According to r²SCAN, a tantalum substitutional (TaGe) in Ge (lowest-energy configuration for each charge state) has an acceptor ionization energy (0/-) of 0.13 eV, a d(E<sub>T</sub> − E<sub>V</sub>)/dp, 0/-1 level of 2 meV/GPa and a pressure coefficient of E<sub>C</sub> − ε(0/-1) of 44 meV/GPa.
At the HSE06 level, a vacant oxygen site adjacent to a vacant aluminum site (VO–VAl) in θ-Al<sub>2</sub>O<sub>3</sub> (lowest-energy configuration for each charge state) (remark: not checked against measurements) shows an ε(+/0) − E<sub>v</sub> of 0.84 eV, a d(E<sub>T</sub> − E<sub>V</sub>)/dp, +1/0 level of -15 meV/GPa and a pressure coefficient of E<sub>C</sub> − ε(+1/0) of 61 meV/GPa.
At the DD-RSH-CAM level, a rhenium-for-hafnium substitution (ReHf) in ferroelectric orthorhombic HfO<sub>2</sub> (remark: spin-orbit coupling matters here, and is left out; less sure for a partly filled d or f shell; a charge may not be stable) shows an ε(-/2-) − E<sub>v</sub> of 5.71 eV, an E<sub>c</sub> − ε(-/2-) of 1.39 eV, an ε(2-/3-) − E<sub>v</sub> of 5.73 eV and an E<sub>c</sub> − ε(2-/3-) of 1.37 eV.
At the r²SCAN+rVV10 + spin-orbit coupling level, CH3 on N's site in free-standing monolayer h-BN (remark: the same atoms are lower as another defect; such values missed their lab check) shows an ε(2+/0) − E<sub>v</sub> of -1.30 eV, a defect level ε(+2/0) with respect to the vacuum level of -7.34 eV, an ε(0/2-) − E<sub>v</sub> of 5.31 eV and a defect level ε(0/-2) with respect to the vacuum level of -0.73 eV.
According to r²SCAN+rVV10 on r²SCAN geometries, an extra Mo atom in amorphous La2O3 (mean over cells' lowest sites) (remark: not checked against measurements; a learned potential made the glass; charge or spin leaves the guest in some cells) has an ε(3+/+) − E<sub>v</sub> of 2.87 eV.
At the r²SCAN level, a vacant nitrogen site (VN) in AlN (lowest-energy configuration for each charge state) (remark: not checked against measurements) shows an ε(+/0) − E<sub>v</sub> of 3.62 eV, a d(E<sub>T</sub> − E<sub>V</sub>)/dp, +1/0 level of 0 meV/GPa and a pressure coefficient of E<sub>C</sub> − ε(+1/0) of 42 meV/GPa.
At the rev-vdW-DF2 level, rhenium atom replacing sulfur in a free-standing 2H-MoS2 monolayer (remark: such values missed their lab check) shows an ε(+/0) − E<sub>v</sub> of 0.14 eV, a donor ionization energy (+/0) of 1.58 eV, a defect level ε(+1/0) with respect to the vacuum level of -6.02 eV, an acceptor ionization energy (0/-) of 1.78 eV, an E<sub>c</sub> − ε(0/-) of -0.05 eV and a defect level ε(0/-1) with respect to the vacuum level of -4.38 eV.
According to G₀W₀@r²SCAN + r²SCAN relaxation energies, an antimony-for-silicon substitution (SbSi) in α-Si<sub>3</sub>N<sub>4</sub> in P31c, trigonal (at the 6c position, 4 × N at ⟨d⟩ = 1.74 Å) (remark: the host's gap may be too narrow; not converged with the cell's size; not checked against measurements) has an ε(+/-) − E<sub>v</sub> of 3.36 eV.
At the DD-RSH-CAM + a hydrogenic model with r²SCAN's band mass level, interstitial zinc (Zn<sub>i</sub>) in bixbyite In<sub>2</sub>O<sub>3</sub> (remark: a lower state may be missing; the host's gap may be too wide; this method missed its lab check) shows an ε(2+/+) − E<sub>v</sub> of 3.58 eV, an E<sub>c</sub> − ε(2+/+) of 0.10 eV, an ε(+/0) − E<sub>v</sub> of 3.65 eV and a donor ionization energy (+/0) of 0.03 eV.
According to r²SCAN, a manganese substitutional (MnSi) in Si (overall spin moment 2 μB when the defect charge is +1, 3 μB when it is 0) (remark: may be a broken-symmetry spin state; this method missed its lab check) has an ε(+/0) − E<sub>v</sub> of 0.14 eV and a donor ionization energy (+/0) of 0.64 eV. When Si (Fd-3m) is measured, the defect level above the valence band is 0.34 eV (for Mn, donor, substitutional Mn) and the defect level below the conduction band is 0.43 eV (for Mn, donor).
At the DD-RSH-CAM level, a manganese-for-silicon substitution (MnSi) in 4H-SiC (site 2a, first coordination shell 4 × C, average site–C distance 1.88 Å) (remark: less sure for a partly filled d or f shell; this method missed its lab check) shows an ε(+/0) − E<sub>v</sub> of 0.91 eV, a donor ionization energy (+/0) of 2.43 eV, an acceptor ionization energy (0/-) of 1.41 eV, an E<sub>c</sub> − ε(0/-) of 1.93 eV, an ε(-/2-) − E<sub>v</sub> of 1.98 eV and an E<sub>c</sub> − ε(-/2-) of 1.36 eV.
According to r²SCAN with HSE06 band edges, an iron-for-gallium substitution (FeGa) in ZnInGaO<sub>4</sub> in R3m, rhombohedral (remark: less sure for a partly filled d or f shell; the host's gap may be too narrow; this method missed its lab check) has an ε(+/0) − E<sub>v</sub> of 1.36 eV and a donor ionization energy (+/0) of 1.67 eV.
According to rev-vdW-DF2, Ni_Se in free-standing monolayer 2H-WSe<sub>2</sub> (remark: such values missed their lab check) has an acceptor ionization energy (0/-) of 1.56 eV, an E<sub>c</sub> − ε(0/-) of 0.04 eV and a defect level ε(0/-1) with respect to the vacuum level of -3.76 eV.
At the r²SCAN+rVV10 + spin-orbit coupling level, a missing W atom next to an adsorbed H atom in unsupported monolayer 2H-WS<sub>2</sub> (remark: such values missed their lab check) shows an ε(+/0) − E<sub>v</sub> of -0.06 eV, a donor ionization energy (+/0) of 1.77 eV, a defect level ε(+1/0) with respect to the vacuum level of -5.78 eV, an acceptor ionization energy (0/-) of 0.95 eV, an E<sub>c</sub> − ε(0/-) of 0.76 eV and a defect level ε(0/-1) with respect to the vacuum level of -4.77 eV.
According to HSE06, a potassium-for-silicon substitution (KSi) in sinoite (Si<sub>2</sub>ON<sub>2</sub>) (remark: the host's gap may be too narrow) has an ε(2-/3-) − E<sub>v</sub> of 3.54 eV and an E<sub>c</sub> − ε(2-/3-) of 3.05 eV.
At the r²SCAN with HSE06 band edges + a polaron self-interaction correction level, a silicon-for-hafnium substitution (SiHf) in HfZrO<sub>4</sub> in Cmmm, orthorhombic (remark: the host's gap may be too narrow; the carriers probably lie mostly on the host's atoms) shows an ε(+/0) − E<sub>v</sub> of 0.90 eV and a donor ionization energy (+/0) of 4.40 eV.
According to HSEsol, a vacant zinc site adjacent to an aluminum-for-zinc substitution (VZn–AlZn) in ZnO (lowest-energy configuration for each charge state) (remark: its two charges lie on unlike sites or axes; not checked against measurements) has an ε(+/0) − E<sub>v</sub> of 0.32 eV, a d(E<sub>T</sub> − E<sub>V</sub>)/dp, +1/0 level of -15 meV/GPa and a pressure coefficient of E<sub>C</sub> − ε(+1/0) of 29 meV/GPa.
At the r²SCAN+rVV10 + spin-orbit coupling level, an adatom of O on free-standing puckered monolayer SnSe (remark: the same atoms are lower as another defect; a charge between them is left out, and may be lower; an unsure charge correction; such values missed their lab check) shows an ε(2+/0) − E<sub>v</sub> of -0.25 eV, an E<sub>c</sub> − ε(2+/0) of 1.55 eV and a defect level ε(+2/0) with respect to the vacuum level of -4.90 eV.
At the DD-RSH-CAM level, interstitial cobalt (Co<sub>i</sub>) in t-ZrO<sub>2</sub> (remark: a lower state may be missing; less sure for a partly filled d or f shell; a charge may not be stable; this method missed its lab check) shows an ε(6+/5+) − E<sub>v</sub> of 1.37 eV and an E<sub>c</sub> − ε(6+/5+) of 5.30 eV.
According to r²SCAN+rVV10 + spin-orbit coupling, free-standing InSe monolayer with Zn at the In site (remark: such values missed their lab check) has an ε(+/0) − E<sub>v</sub> of 0.23 eV, a donor ionization energy (+/0) of 1.82 eV, a defect level ε(+1/0) with respect to the vacuum level of -6.01 eV, an acceptor ionization energy (0/-) of 0.87 eV, an E<sub>c</sub> − ε(0/-) of 1.18 eV and a defect level ε(0/-1) with respect to the vacuum level of -5.37 eV.
At the HSE06 level, P on N's site in Ta3N5 in Cmcm (on the 8f site with 4 Ta neighbours at a mean 2.12 Å) (remark: an unsure finite-size correction) shows an ε(6+/4+) − E<sub>v</sub> of 1.37 eV and an E<sub>c</sub> − ε(6+/4+) of 0.90 eV.
At the r²SCAN+rVV10 level, an adatom of Au on free-standing monolayer arsenene (buckled honeycomb) (remark: such values missed their lab check) shows an ε(+/0) − E<sub>v</sub> of 0.44 eV, a donor ionization energy (+/0) of 1.48 eV, a defect level ε(+1/0) with respect to the vacuum level of -5.23 eV, an acceptor ionization energy (0/-) of 1.50 eV, an E<sub>c</sub> − ε(0/-) of 0.42 eV and a defect level ε(0/-1) with respect to the vacuum level of -4.17 eV.
At the DD-RSH-CAM level, interstitial Ru in CaF2 in Fm-3m (remark: a lower state may be missing; less sure for a partly filled d or f shell; the host's gap may be too wide; this method missed its lab check) shows an ε(2-/3-) − E<sub>v</sub> of 12.13 eV, an E<sub>c</sub> − ε(2-/3-) of 1.21 eV, an ε(3-/4-) − E<sub>v</sub> of 12.46 eV and an E<sub>c</sub> − ε(3-/4-) of 0.88 eV.
At the r²SCAN with HSE06 band edges level, Si on N's site in wurtzite GaN in P63mc (remark: the host's gap may be too narrow; this method missed its lab check) shows an ε(2+/+) − E<sub>v</sub> of 0.73 eV, an E<sub>c</sub> − ε(2+/+) of 2.48 eV, an ε(+/0) − E<sub>v</sub> of 1.26 eV, a donor ionization energy (+/0) of 1.95 eV, an acceptor ionization energy (0/-) of 1.83 eV and an E<sub>c</sub> − ε(0/-) of 1.39 eV. Experimentally, GaN (P63mc) has a defect level below the conduction band of 30.4 meV (for Si, donor, from 1s-2p transition at zero field, magneto-optical absorption), a defect level below the conduction band of 29 meV (for Si, donor, from zero-field 1s-2p transition energy taken as 3/4 of binding energy, magneto-optical 1s-2p+ absorption), a defect level below the conduction band of 28.8 meV, or 0.0288 eV (for Si, donor, tentative impurity identification, optical measurements) and a defect level above the valence band of 224 meV (for Si, acceptor on N site, low concentration). Experimentally, GaN (wurtzite, P63mc) has a defect level below the conduction band of 0.02 eV (for Si, donor, minimum ionisation energy).